Calculated properties

With HSE, we obtain for ScZnIn2 (space group P4/mmm) a bulk modulus of 72 GPa.